Computed values

Crystal; Space group; Case; Method; Result
orthorhombic PtGe2 (platinum germanide); Pnnm; (010) face, 12.4 Å film; PBEsol; "average nearest-neighbor distance 2.478 Å; z_max − z_min of the slab's atomic positions 10.72 Å; shortest interatomic distance 2.445 Å"
(11-20)-oriented layered hexagonal AlN surface; P63/mmc; 6.6 Å film; PBEsol; "average nearest-neighbor distance 1.881 Å; z_max − z_min of the slab's atomic positions 5.034 Å; shortest interatomic distance 1.871 Å"
MnCoS2; R-3m; (11-20) surface, 5.3 Å film; PBE; "average nearest-neighbor distance 2.277 Å; z_max − z_min of the slab's atomic positions 3.259 Å; shortest interatomic distance 2.177 Å"
WMoN2; P3m1; (11-20) surface, 7.3 Å film; PBEsol; "average nearest-neighbor distance 1.978 Å; z_max − z_min of the slab's atomic positions 6.171 Å; shortest interatomic distance 1.927 Å"
InAlB2Sb4; Cm; (010) surface, 8.1 Å film; PBEsol; "average nearest-neighbor distance 2.381 Å; z_max − z_min of the slab's atomic positions 7.473 Å; shortest interatomic distance 2.244 Å"
hexagonal NbS (niobium sulfide); P-6m2; (11-20) face, 8.2 Å film; r²SCAN; "average nearest-neighbor distance 2.486 Å; z_max − z_min of the slab's atomic positions 6.995 Å; shortest interatomic distance 2.442 Å"
orthorhombic SnGeSeTe; Pmc21; sheet, 3 layers; rev-vdW-DF2; "average nearest-neighbor distance 2.721 Å; distance between the outermost atomic planes 14.32 Å; mean layer spacing 5.689 Å"
monoclinic NbReGe4 (niobium rhenium germanide); C2/m; (100) face, 16.5 Å film; PBEsol; "average nearest-neighbor distance 2.645 Å; z_max − z_min of the slab's atomic positions 15.46 Å; shortest interatomic distance 2.576 Å"
(110)-oriented orthorhombic ordered AlP0.5As0.5 surface; Pmn21; 10.2 Å film; r²SCAN; "average nearest-neighbor distance 2.349 Å; z_max − z_min of the slab's atomic positions 8.524 Å; shortest interatomic distance 2.246 Å"
(010)-oriented monoclinic SiGe2N4 surface; P21/m; 6.0 Å film; PBEsol; "average nearest-neighbor distance 1.726 Å; z_max − z_min of the slab's atomic positions 5.090 Å; shortest interatomic distance 1.627 Å"
rhombohedral MgInAlO4 (magnesium indium aluminum oxide); R3m; (11-20) face, 8.3 Å film; PBE; "average nearest-neighbor distance 1.927 Å; z_max − z_min of the slab's atomic positions 6.896 Å; shortest interatomic distance 1.781 Å"
trigonal Co2AlSi2 (cobalt aluminum silicide); P-3m1; (10-10) face, 10.2 Å film; PBE; "average nearest-neighbor distance 2.286 Å; z_max − z_min of the slab's atomic positions 8.984 Å; shortest interatomic distance 2.265 Å"
(001)-oriented wolframite-type InNbO4 surface; -; 7.8 Å film; PBE; "average nearest-neighbor distance 1.942 Å; z_max − z_min of the slab's atomic positions 6.898 Å; shortest interatomic distance 1.816 Å"
(11-20)-oriented trigonal Cd2MgSeTe2 surface; P3m1; 6.8 Å film; PBE; "average nearest-neighbor distance 2.690 Å; z_max − z_min of the slab's atomic positions 5.103 Å; shortest interatomic distance 2.523 Å"
(010)-oriented MnP-type PdSi surface; Pnma; 6.8 Å film; PBEsol; "average nearest-neighbor distance 2.372 Å; z_max − z_min of the slab's atomic positions 4.852 Å; shortest interatomic distance 2.348 Å"
(100)-oriented orthorhombic ordered Zr0.5Ti0.5O2 surface; Pmn21; 7.9 Å film; PBE; "average nearest-neighbor distance 1.863 Å; z_max − z_min of the slab's atomic positions 6.264 Å; shortest interatomic distance 1.804 Å"
orthorhombic AlGa2N3 (aluminum gallium nitride); Imm2; (100) face, 4.7 Å film; r²SCAN; "average nearest-neighbor distance 1.840 Å; z_max − z_min of the slab's atomic positions 3.217 Å; shortest interatomic distance 1.788 Å"
KCl (potassium chloride); -; (110) film, about 9 Å thick, with Cs for the outermost K; PBEsol; "average nearest-neighbor distance 3.097 Å; distance between the outermost atomic planes 7.266 Å; substituent–host nearest-neighbor distance in the film 3.133 Å"
monoclinic Sn3S2Se4; Cm; sheet, 2 layers; PBE+D3(BJ); "average nearest-neighbor distance 2.651 Å; distance between the outermost atomic planes 9.200 Å; mean layer spacing 5.962 Å"
intermetallic IrV; -; (110) film, about 8 Å thick, with Al for the outermost Ir; PBEsol; "average nearest-neighbor distance 2.566 Å; distance between the outermost atomic planes 5.856 Å; substituent–host nearest-neighbor distance in the film 2.657 Å"
(010)-oriented monoclinic intermetallic RuCo5Ni surface; Cm; 3.8 Å film; PBE; "average nearest-neighbor distance 2.351 Å; z_max − z_min of the slab's atomic positions 2.388 Å; shortest interatomic distance 2.270 Å"
(100)-oriented monoclinic ordered Si1.5Ge0.5C surface; C2; 10.2 Å film; PBE; "average nearest-neighbor distance 1.974 Å; z_max − z_min of the slab's atomic positions 9.779 Å; shortest interatomic distance 1.828 Å"
(111)-oriented cubic intermetallic Al3Ni surface; Pm-3m; 6.7 Å film; PBE; "average nearest-neighbor distance 2.637 Å; z_max − z_min of the slab's atomic positions 4.594 Å; shortest interatomic distance 2.563 Å"
(11-20)-oriented hexagonal TaSiC2 surface; P63mc; 8.0 Å film; PBEsol; "average nearest-neighbor distance 1.904 Å; z_max − z_min of the slab's atomic positions 6.598 Å; shortest interatomic distance 1.810 Å"